Calculated properties

At the r²SCAN ΔSCF level, a Ga atom (neighbours O at 1.82, 1.85 and 1.87 Å; H at 1.60 Å; nearest metal Zn at 2.88 Å; 1.6 Å from the defect) at an O vacancy holding two H (charge +2; as one H on metal and a hydroxyl; the missing O was bonded to 1 In and 2 Ga; nearest metals Ga at 1.7 Å, In at 2.2 Å, Ga at 2.5 Å, Zn at 3.0 Å and Ga at 3.5 Å) in InGaZnO₄ (amorphous, low density, 5.53 g/cm³) (remark: not checked against measurements; a learned potential made the glass; without the cell's charged background, about 0.2 eV higher per unit of positive charge) shows a ΔEB(Ga 2p) with respect to the pristine-film Ga average of 0.08 eV.
At the r2SCAN level, polar orthorhombic (Pca21) Hf0.5Zr0.5O2 with Ga on 6.25% of the cation sites and Ta on 6.25% of the cation sites (stress-free, one quasi-random Hf14Zr14Ga2Ta2O64 cell, lowest unconstrained path found for polarization reversal in 32 formula units) (remark: not checked against measurements) shows an energy barrier to polarisation reversal, ΔEb of 25.2 meV per formula unit.
According to r²SCAN-D4//ωB97X-D3(BJ), the gas-phase protolysis Al(CH3)2Cl + H2O2 → Al(CH3)2(OOH) + HCl has a 298 K reaction enthalpy of 13.8 kJ/mol.
According to rev-vdW-DF2, acac(ads) + CH₃OH(ads) → Hacac(ads) + CH₃O(ads) on Ru(101̄1) (Hacac: acetylacetone (enol), acac: acetylacetonate) (remark: not checked against measurements) has a ΔE_rxn (species adsorbed separately) of -0.09 eV.